DFT results

When a Si atom (bonded to C and 3 Cl) of intact adsorbed Si(nPr)Cl3 on bare Ru(0001) (coverage 0.99 per nm²) is calculated with PBEsol ΔSCF on r²SCAN+rVV10 geometries (remark: its lab check passed, but had no case like this; at best metastable, as a reacted form is lower), the core-level Si 2p3/2 binding energy (from the Fermi level, calibrated to one measured line) is 102.49 eV.
We ran r²SCAN ΔSCF on r²SCAN+rVV10 geometries on a Si atom (in SiH; bonded to H, and to 2 Ru of the surface) of reacted SiH3Cl (split into SiH (on Ru), 2 × H (on Ru) and Cl (on Al and Ru)) on clean RuAl(110) slab (coverage 1.00 per nm²) (remark: its lab check passed, but had no case like this; other products may be lower) and found that its core-level Si 2p3/2 binding energy (from the Fermi level, calibrated to one measured line) is 99.16 eV.
We ran r²SCAN ΔSCF on r²SCAN+rVV10 geometries on a surface Si atom (bonded to 4 Ni and Si, and to Cl of the adsorbate; 0.1 Å below the adsorbate-free surface's top heavy atom) beside intact adsorbed SiCl4 on bare NiSi(010), in the setting Pnma, whose b is the shortest axis (coverage 0.89 per nm²) (remark: its lab check passed, but had no case like this; the thin slab distorts; the surface is metastable, as it has a lower form; at best metastable, as a reacted form is lower) and found that its core-level Si 2p3/2 binding energy (from the Fermi level, calibrated to one measured line) is 99.93 eV, its core-level Si 2p3/2 binding-energy shift (relative to the substrate's own line) is 0.36 eV, its initial-state part of the Si 2p3/2 shift (relative to the substrate's own line) is 0.34 eV and its final-state (screening) part of the Si 2p3/2 shift (relative to the substrate's own line) is 0.02 eV.
We ran PBEsol ΔSCF on r²SCAN+rVV10 geometries on a surface Si atom (bonded to 3 N, and to C of the adsorbate; 2.4 Å below the adsorbate-free surface's top heavy atom) beside reacted CO (inserted into a surface Si-N bond) on amorphous Si3N4 with 4.3 NH2 and 4.3 NH per nm² (coverage 0.86 per nm²) (remark: its lab check passed, but had no case like this; one small patch, and a learned potential made the glass; the surface is metastable, as it has a lower form; other products may be lower) and found that its core-level Si 2p3/2 binding energy (from the vacuum level of the adsorbate-free surface, calibrated to one measured line) is 104.65 eV and its core-level Si 2p3/2 binding-energy shift (relative to the substrate's own line) is -0.46 eV.